DFT results

At the harmonic transition-state theory on r2SCAN+rVV10//rev-vdW-DF2 level, CH$_3$OH* → CH$_3$* + OH* on Mo(111) (remark: the same calculation in rev-vdW-DF2 missed its lab check on barriers) shows a lg(k$_{fwd}$/s⁻¹) at 200 °C of 2.7, a lg(k$_{fwd}$/s⁻¹) at 300 °C of 4.4, a lg(k$_{fwd}$/s⁻¹) at 400 °C of 5.5, a log10 of the reverse rate coefficient in s⁻¹ per surface site at 300 °C, for unit coverages of the reacting species of -11.4 and a log10 of the reaction probability per gas-surface collision at 300 °C of -2.9. At the harmonic transition-state theory on rev-vdW-DF2 level, the reaction Ru(chd)(CO)2* → Ru(CO)2* + chd* on Ru(10-15) (chd: 1,3-cyclohexadiene) (remark: this method missed its lab check on barriers; the barrier may be far too high, as the path may not begin at the reactant's lowest pose) shows a lg(k$_{fwd}$/s⁻¹) at 200 °C of 5.7, a lg(k$_{fwd}$/s⁻¹) at 300 °C of 7.1, a lg(k$_{fwd}$/s⁻¹) at 400 °C of 8.2 and a log10 of the reverse rate coefficient in s⁻¹ per surface site at 300 °C, for unit coverages of the reacting species of 3.9. At the harmonic transition-state theory on r2SCAN+rVV10//rev-vdW-DF2 level, HCN* → CH* + N* on C49 TiSi$_2$(021) (Si-terminated, a < c < b setting) (remark: the same calculation in rev-vdW-DF2 missed its lab check on barriers) shows a lg(k$_{fwd}$/s⁻¹) at 200 °C of 5.9, a lg(k$_{fwd}$/s⁻¹) at 300 °C of 7.2, a lg(k$_{fwd}$/s⁻¹) at 400 °C of 8.1, a log10 of the reverse rate coefficient in s⁻¹ per surface site at 300 °C, for unit coverages of the reacting species of -5.4 and a log10 of the reaction probability per gas-surface collision at 300 °C of 0.0. At the harmonic transition-state theory on r2SCAN+rVV10//rev-vdW-DF2 level, the reaction IrO* → Ir* + O* on Ir(111) (remark: the same calculation in rev-vdW-DF2 missed its lab check on barriers; a much lower path may exist) shows a lg(k$_{fwd}$/s⁻¹) at 200 °C of -6.8, a lg(k$_{fwd}$/s⁻¹) at 300 °C of -3.4, a lg(k$_{fwd}$/s⁻¹) at 400 °C of -1.1 and a log10 of the reverse rate coefficient in s⁻¹ per surface site at 300 °C, for unit coverages of the reacting species of 6.0. According to harmonic transition-state theory on rev-vdW-DF2, the reaction CN* → C* + N* on Rh(111) precovered with 5.0 CH3C per nm² (1.01 nm² of surface per periodic cell) (remark: this method missed its lab check on clean surfaces' barriers; the barrier may be too low, as DFT didn't follow the whole path) has a lg(k$_{fwd}$/s⁻¹) at 200 °C of -8.4, a lg(k$_{fwd}$/s⁻¹) at 300 °C of -4.9, a lg(k$_{fwd}$/s⁻¹) at 400 °C of -2.4 and a log10 of the reverse rate coefficient in s⁻¹ per surface site at 300 °C, for unit coverages of the reacting species of -3.1. According to harmonic transition-state theory on r2SCAN+rVV10//rev-vdW-DF2, the dissociation of adsorbed HCl into adsorbed Cl and H on Co(0001) (remark: the same calculation in rev-vdW-DF2 missed its lab check on barriers; the path may rise further; only an estimate, as no saddle converged) has a lg(k$_{fwd}$/s⁻¹) at 200 °C of 10.3, a lg(k$_{fwd}$/s⁻¹) at 300 °C of 10.5, a lg(k$_{fwd}$/s⁻¹) at 400 °C of 10.6, a log10 of the reverse rate coefficient in s⁻¹ per surface site at 300 °C, for unit coverages of the reacting species of -6.0 and a log10 of the reaction probability per gas-surface collision at 300 °C of -0.9. At the harmonic transition-state theory on r2SCAN+rVV10//rev-vdW-DF2 level, HCN* → CN* + H* on N/Ti-terminated TiN(100) (remark: the same calculation in rev-vdW-DF2 missed its lab check on barriers) shows a lg(k$_{fwd}$/s⁻¹) at 200 °C of 6.0, a lg(k$_{fwd}$/s⁻¹) at 300 °C of 7.5, a lg(k$_{fwd}$/s⁻¹) at 400 °C of 8.5, a log10 of the reverse rate coefficient in s⁻¹ per surface site at 300 °C, for unit coverages of the reacting species of 4.7 and a log10 of the reaction probability per gas-surface collision at 300 °C of -1.5. At the harmonic transition-state theory on optB88-vdW//rev-vdW-DF2 level, the reaction Al(CH3CH(CH2)CH3)2(acac)* → Al(CH3CH(CH2)CH3)2* + acac* on Al/Sc-terminated Al3Sc(111) (acac: acetylacetonate) (remark: the same calculation in rev-vdW-DF2 missed its lab check on barriers; DFT didn't follow the whole path) shows a lg(k$_{fwd}$/s⁻¹) at 200 °C of 9.7, a lg(k$_{fwd}$/s⁻¹) at 300 °C of 10.4, a lg(k$_{fwd}$/s⁻¹) at 400 °C of 10.9, a log10 of the reverse rate coefficient in s⁻¹ per surface site at 300 °C, for unit coverages of the reacting species of 6.6 and a log10 of the reaction probability per gas-surface collision at 300 °C of 0.0. According to harmonic transition-state theory on rev-vdW-DF2, the process MoO$_2$(NH$_3$)Br(a) → MoO$_2$(HBr)(NH$_2$)(a) on a β-Mo$_2$N(001) slab terminated by Mo/N (remark: this method missed its lab check on barriers; only an estimate, as no saddle converged) has a lg(k$_{fwd}$/s⁻¹) at 200 °C of -26.6, a lg(k$_{fwd}$/s⁻¹) at 300 °C of -19.4, a lg(k$_{fwd}$/s⁻¹) at 400 °C of -14.4 and a log₁₀ of the backward rate constant k$_b$ (s⁻¹) at 300 °C of -8.3. At the harmonic transition-state theory on r2SCAN+rVV10//rev-vdW-DF2 level, the reaction Cu(CH3)* → Cu* + CH3* on Al-terminated θ-CuAl2(001) (remark: the same calculation in rev-vdW-DF2 missed its lab check on barriers; the saddle has no imaginary mode on a rigid slab) shows a lg(k$_{fwd}$/s⁻¹) at 200 °C of 9.1, a lg(k$_{fwd}$/s⁻¹) at 300 °C of 9.5 and a lg(k$_{fwd}$/s⁻¹) at 400 °C of 9.8. According to harmonic transition-state theory on optB88-vdW//rev-vdW-DF2, the formation of adsorbed cyclopentadiene and H* from cyclo[CH$_2$CH$_2$CHCHCH]* on Cu(111) (remark: the same calculation in rev-vdW-DF2 missed its lab check on barriers) has a lg(k$_{fwd}$/s⁻¹) at 200 °C of 7.7, a lg(k$_{fwd}$/s⁻¹) at 300 °C of 8.7, a lg(k$_{fwd}$/s⁻¹) at 400 °C of 9.4 and a log10 of the reverse rate coefficient in s⁻¹ per surface site at 300 °C, for unit coverages of the reacting species of 8.9.